Computed values

Crystal, System, Method, Remark, Result
H₃PO₄-induced splitting of Sc(OH)₂(H₂O)-OSc(OH)₂(H₂O) (Sc₂O₃ model cluster) at its Sc–O bond under aqueous conditions, "extra explicit waters: 3, etchant: 1 M, path: new group binds to the metal first", ωB97M-V/SMD//B3LYP-D4, "this method missed its lab check; includes the metal's uptake of water; the metal may hold too few waters; forms with a further bridge, which can be much lower, were left out", electronic energy of TS2 (Sc-O bond cleavage and H transfer) relative to the separated reactants -206.0 kJ/mol
"aqueous cleavage of the Ge-Si bond of Ge(OH)2-Si on an edge of a ten-atom cage cut from silicon and capped with H, as on a (100) face, with Si elsewhere (a cluster model of SiGe) by HF", "3 additional explicit water molecules, 1 M etchant, associative mechanism", ωB97M-V/SMD//B3LYP-D4, "this method missed its lab check; no saddle was found, so a constrained structure stands in for it", ΔE_elec of the Ge–Si bond-breaking transition state TS2 vs. separated reactants 63.8 kJ/mol
oxidative reaction between the HO₂⁻ ion and the Si–H bond of SiH(SiH₃)₂–H (a molecular model of silicon) in aqueous medium, "2 extra explicit H2O, [etchant] = 1 M, multistep oxidation pathway", ωB97M-V/SMD//B3LYP-D4, "this method missed its lab check; probably too high, as this functional overestimates saddles with a long O-O bond", "electronic energy of transition state 2 with respect to the isolated reactants, H-O formation, Si-H cleavage, O-O cleavage and H transfer 30.8 kJ/mol"
aqueous scission of the gallium–oxygen bond in GaCl₂(H₂O)-OGa(OH)₂(H₂O) (a molecular model for Ga₂O₃) by HF in the presence of H₃O⁺, "microsolvated by 3 additional H2O, c(preassociated etchant) = 1 mol/L, entering ligand first adds to the metal center", ωB97M-V/SMD//B3LYP-D4, "this method missed its lab check; no saddle was found, so a constrained structure stands in for it; includes the metal's uptake of water; the metal may hold too few waters; forms with a further bridge, which can be much lower, were left out", ΔE_elec of the Ga–O bond-breaking transition state TS2 vs. separated reactants -123.5 kJ/mol
aqueous oxidation of the Si-Sb bond of SiH2(OH)-SbH2 (a cluster model of antimony-doped silicon) by H2O2 with F⁻, "1 mol dm⁻³ preassociated etchant, 3 further water molecules treated explicitly, oxidation in more than one elementary step", ωB97M-V/SMD//B3LYP-D4, this method missed its lab check; the vibrations don't confirm a saddle, ΔE_elec of the Si–Sb bond-breaking transition state TS2 vs. separated reactants 8.0 kJ/mol
F⁻-induced Si–O bond scission in the SiO₂ model cluster Si(OSiH₃)F₂-OSiH₃ in water, "no added explicit waters, c(etchant) = 1 mol dm⁻³, via an associative pathway", ωB97M-V/SMD//B3LYP-D4, "this method missed its lab check; no saddle was found, so a constrained structure stands in for it; with so few waters the separated reactants lie too high, so the etchant seems too reactive", ΔE_elec of the Si–O bond-breaking transition state TS2 vs. separated reactants -0.1 kJ/mol
oxalic-acid-induced rupture of the W-O linkage in the WO₂(OH)-OWO₂OH cluster (a model of WO₃) in aqueous solution, "extra explicit waters: 3, etchant: 1 M, path: new group binds to the metal first", ωB97M-V/SMD//B3LYP-D4, "this method missed its lab check; no saddle was found, so a constrained structure stands in for it; includes the metal's uptake of water; the metal may hold too few waters; forms with a further bridge, which can be much lower, were left out", electronic energy at the second saddle point (forming W···O bond) with the separated reactants taken as zero -93.4 kJ/mol
"aqueous cleavage of the Si-Ge bond of Si(OH)-Ge at a corner of a ten-atom cage cut from silicon and capped with H, as on a (111) face, with Si elsewhere (a cluster model of SiGe) by HF", "3 additional explicit water molecules, 1 M etchant, associative mechanism", ωB97M-V/SMD//B3LYP-D4, "this method missed its lab check; no saddle was found, so a constrained structure stands in for it", ΔE_elec of the Si–Ge bond-breaking transition state TS2 vs. separated reactants 13.6 kJ/mol